Simulation summary

CH3CH(CH2)CH3 adlayer on the Al-terminated RuAl (100) facet (A = 1.07 nm²) was studied in RPBE//rev-vdW-DF2 (remark: not checked against measurements; at best metastable in rev-vdW-DF2; a forced packing, past saturation), where its mean formation energy per adsorbate (7.4 per nm², against CH4(g) and H2(g)) equals 5.91 eV.
an adlayer of acac on Mo(321) (1.11 nm² cell, acac: acetylacetonate) was studied in optB88-vdW//rev-vdW-DF2 (remark: not checked against measurements; a forced packing, past saturation), where its mean formation energy per adsorbate (4.5 per nm², against CH4(g), H2O(g) and H2(g)) equals 3.15 eV.
CH3C adlayer on the Si-terminated NiSi2 (111) facet (A = 1.15 nm²) was studied in RPBE//rev-vdW-DF2 (remark: not checked against measurements; the surface itself rearranges), where its mean formation energy per adsorbate (4.3 per nm², against CH4(g) and H2(g)) equals 3.06 eV, its mean formation energy per adsorbate (5.2 per nm², against CH4(g) and H2(g)) equals 3.05 eV, its mean formation energy per adsorbate (6.1 per nm², against CH4(g) and H2(g)) equals 3.03 eV, its mean formation energy per adsorbate (6.9 per nm², against CH4(g) and H2(g)) equals 3.11 eV, its mean formation energy per adsorbate (7.8 per nm², against CH4(g) and H2(g)) equals 3.22 eV and its mean formation energy per adsorbate (8.7 per nm², against CH4(g) and H2(g)) equals 3.40 eV.
Within optB88-vdW//rev-vdW-DF2, NH(ads) on Ti5Si3(0001), mixed Si–Ti termination (A = 1.44 nm²) (remark: not checked against measurements; its magnetic state may differ from rev-vdW-DF2's) is found to have a mean formation energy per adsorbate (2.1 per nm², against NH3(g) and H2(g)) of -1.93 eV, a mean formation energy per adsorbate (4.2 per nm², against NH3(g) and H2(g)) of -1.36 eV, a mean formation energy per adsorbate (6.3 per nm², against NH3(g) and H2(g)) of -1.10 eV, a mean formation energy per adsorbate (8.3 per nm², against NH3(g) and H2(g)) of -0.98 eV and a mean formation energy per adsorbate (10.4 per nm², against NH3(g) and H2(g)) of -0.82 eV.
an adlayer of CH on Rh(111) (1.01 nm² cell) was studied in r2SCAN+rVV10//rev-vdW-DF2 (remark: the slab's lower magnetic state isn't used), where its mean formation energy per adsorbate (1.0 per nm², against CH4(g) and H2(g)) equals 0.60 eV, its mean formation energy per adsorbate (4.0 per nm², against CH4(g) and H2(g)) equals 0.66 eV, its mean formation energy per adsorbate (6.0 per nm², against CH4(g) and H2(g)) equals 0.71 eV, its mean formation energy per adsorbate (7.9 per nm², against CH4(g) and H2(g)) equals 0.76 eV, its mean formation energy per adsorbate (9.9 per nm², against CH4(g) and H2(g)) equals 0.90 eV and its mean formation energy per adsorbate (11.9 per nm², against CH4(g) and H2(g)) equals 1.03 eV.
Within rev-vdW-DF2, CH3CH(CH2)CH3(ads) on RhAl(110), mixed Al–Rh termination (A = 1.01 nm²) (remark: not checked against measurements; a forced packing, past saturation) is found to have a mean formation energy per adsorbate (6.9 per nm², against CH4(g) and H2(g)) of 3.77 eV.
an adlayer of atomic Ru on Ru/Si-terminated CsCl-type RuSi(110) (A = 0.97 nm²) was studied in rev-vdW-DF2 (remark: not checked against measurements; lies above a mixture of thinner and denser layers in rev-vdW-DF2), where its mean formation energy per adsorbate (4.1 per nm², against Ru(s)) equals 1.58 eV and its mean formation energy per adsorbate (6.2 per nm², against Ru(s)) equals 1.37 eV.
OH adsorbed on PtSi(011) with Si termination (axes b < a < c) (A = 1.58 nm²) was studied in RPBE//rev-vdW-DF2 (remark: not checked against measurements; the surface itself rearranges; at best metastable in rev-vdW-DF2; may be far too high, as forms that rebuild the surface were set aside), where its mean formation energy per adsorbate (12.7 per nm², against H2O(g) and H2(g)) equals -0.42 eV.
an adlayer of SiF on Si-terminated C54-TiSi2(111) (1.36 nm² cell) was studied in r2SCAN+rVV10//rev-vdW-DF2 (remark: not checked against measurements; the surface itself rearranges; at best metastable in rev-vdW-DF2; lies above a mixture of thinner and denser layers in rev-vdW-DF2), where its mean formation energy per adsorbate (12.5 per nm², against HF(g), SiH4(g) and H2(g)) equals -1.15 eV.
an adlayer of N(CH3)2 on Si-terminated Mo5Si3(110) (1.01 nm² cell) was studied in RPBE//rev-vdW-DF2 (remark: not checked against measurements; the surface itself rearranges; a forced packing, past saturation), where its mean formation energy per adsorbate (8.0 per nm², against CH4(g), NH3(g) and H2(g)) equals 4.52 eV.
platinum (111) substrate carrying an adsorbed layer of atomic boron (A = 1.29 nm²) was studied in optB88-vdW//rev-vdW-DF2, where its mean formation energy per adsorbate (0.8 per nm², against BH3(g) and H2(g)) equals -1.81 eV and its mean formation energy per adsorbate (2.3 per nm², against BH3(g) and H2(g)) equals -1.80 eV.
Within rev-vdW-DF2, an adlayer of CH3C on Ni(111) (0.85 nm² cell) (remark: not checked against measurements; a forced packing, past saturation) is found to have a mean formation energy per adsorbate (11.8 per nm², against CH4(g) and H2(g)) of 2.27 eV and a mean formation energy per adsorbate (13.0 per nm², against CH4(g) and H2(g)) of 2.83 eV.
Within optB88-vdW//rev-vdW-DF2, an adlayer of SiCl on the Si-terminated (011) surface of MnP-type RhSi (lattice parameters b < a < c) (A = 1.58 nm²) (remark: not checked against measurements) is found to have a mean formation energy per adsorbate (0.6 per nm², against SiH4(g), HCl(g) and H2(g)) of -1.52 eV, a mean formation energy per adsorbate (2.5 per nm², against SiH4(g), HCl(g) and H2(g)) of -1.81 eV, a mean formation energy per adsorbate (5.1 per nm², against SiH4(g), HCl(g) and H2(g)) of -1.79 eV, a mean formation energy per adsorbate (6.3 per nm², against SiH4(g), HCl(g) and H2(g)) of -1.65 eV, a mean formation energy per adsorbate (7.6 per nm², against SiH4(g), HCl(g) and H2(g)) of -1.58 eV and a mean formation energy per adsorbate (10.1 per nm², against SiH4(g), HCl(g) and H2(g)) of -1.25 eV.
bromine adatom layer on the silicon-terminated (112) surface of the tetragonal polymorph of WSi2 (A = 1.24 nm²) was studied in optB88-vdW//rev-vdW-DF2 (remark: not checked against measurements), where its mean formation energy per adsorbate (0.8 per nm², against Br2(g)) equals -2.07 eV, its mean formation energy per adsorbate (3.2 per nm², against Br2(g)) equals -2.03 eV and its mean formation energy per adsorbate (4.8 per nm², against Br2(g)) equals -1.99 eV.
OH(ads) on IrAl(110), mixed Al–Ir termination (A = 1.02 nm²) was studied in rev-vdW-DF2 (remark: not checked against measurements; lies above a mixture of thinner and denser layers in rev-vdW-DF2), where its mean formation energy per adsorbate (5.9 per nm², against H2O(g) and H2(g)) equals -0.60 eV and its mean formation energy per adsorbate (7.8 per nm², against H2O(g) and H2(g)) equals -0.63 eV.
Al/Co-terminated CoAl(110) with an adlayer of N atoms (A = 0.91 nm²) was studied in r2SCAN+rVV10//rev-vdW-DF2 (remark: not checked against measurements; the slab's lower magnetic state isn't used), where its mean formation energy per adsorbate (1.1 per nm², against N2(g)) equals -0.97 eV.
a C5H4Me adsorbate layer on the (111) facet of Ir (A = 1.03 nm²) was studied in optB88-vdW//rev-vdW-DF2 (remark: not checked against measurements), where its mean formation energy per adsorbate (1.0 per nm², against CH4(g) and H2(g)) equals 4.22 eV, its mean formation energy per adsorbate (1.9 per nm², against CH4(g) and H2(g)) equals 4.36 eV and its mean formation energy per adsorbate (2.9 per nm², against CH4(g) and H2(g)) equals 4.70 eV.
BH-covered Ru(10-15) (A = 1.35 nm²) was studied in optB88-vdW//rev-vdW-DF2, where its mean formation energy per adsorbate (0.7 per nm², against BH3(g) and H2(g)) equals -2.02 eV, its mean formation energy per adsorbate (3.0 per nm², against BH3(g) and H2(g)) equals -2.01 eV, its mean formation energy per adsorbate (5.9 per nm², against BH3(g) and H2(g)) equals -1.95 eV, its mean formation energy per adsorbate (11.8 per nm², against BH3(g) and H2(g)) equals -1.79 eV, its mean formation energy per adsorbate (14.8 per nm², against BH3(g) and H2(g)) equals -1.74 eV and its mean formation energy per adsorbate (17.7 per nm², against BH3(g) and H2(g)) equals -1.67 eV.
Within optB88-vdW//rev-vdW-DF2, an adlayer of Cp on Ni/Si-terminated NiSi(010) (axes b < a < c) (1.16 nm² cell) (remark: not checked against measurements; a forced packing, past saturation) is found to have a mean formation energy per adsorbate (4.3 per nm², against CH4(g) and H2(g)) of 5.31 eV.
Within r2SCAN+rVV10//rev-vdW-DF2, an adlayer of MeCp on Hf/N-terminated HfN(100) (A = 1.54 nm²) (remark: not checked against measurements; the program warned about an electronic state) is found to have a mean formation energy per adsorbate (3.9 per nm², against CH4(g) and H2(g)) of 5.72 eV and a mean formation energy per adsorbate (4.5 per nm², against CH4(g) and H2(g)) of 6.04 eV.
Within RPBE//rev-vdW-DF2, CHC adlayer on the Al-terminated Al3Ta (110) facet (A = 1.4 nm²) (remark: not checked against measurements; the surface itself rearranges; lies above a mixture of thinner and denser layers in rev-vdW-DF2) is found to have a mean formation energy per adsorbate (5.7 per nm², against CH4(g) and H2(g)) of 3.82 eV.
N(CH3)2 adlayer on the Si-terminated NbSi2 (10-12) facet (A = 1.53 nm²) was studied in rev-vdW-DF2 (remark: not checked against measurements; the surface itself rearranges), where its mean formation energy per adsorbate (4.6 per nm², against CH4(g), NH3(g) and H2(g)) equals 1.07 eV, its mean formation energy per adsorbate (5.2 per nm², against CH4(g), NH3(g) and H2(g)) equals 1.24 eV and its mean formation energy per adsorbate (5.9 per nm², against CH4(g), NH3(g) and H2(g)) equals 1.44 eV.
an adlayer of atomic N on Co/Si-terminated CoSi(100) (1.17 nm² cell) was studied in RPBE//rev-vdW-DF2 (remark: not checked against measurements), where its mean formation energy per adsorbate (0.9 per nm², against N2(g)) equals 0.37 eV and its mean formation energy per adsorbate (3.4 per nm², against N2(g)) equals 0.48 eV.
Within optB88-vdW//rev-vdW-DF2, an adlayer of dmap on Al/Ni-terminated NiAl(110) (0.94 nm² cell, dmap: 1-dimethylamino-2-propoxide) (remark: not checked against measurements) is found to have a mean formation energy per adsorbate (1.1 per nm², against CH4(g), H2O(g), NH3(g) and H2(g)) of 2.74 eV, a mean formation energy per adsorbate (2.1 per nm², against CH4(g), H2O(g), NH3(g) and H2(g)) of 3.03 eV, a mean formation energy per adsorbate (3.2 per nm², against CH4(g), H2O(g), NH3(g) and H2(g)) of 3.19 eV and a mean formation energy per adsorbate (4.3 per nm², against CH4(g), H2O(g), NH3(g) and H2(g)) of 3.31 eV.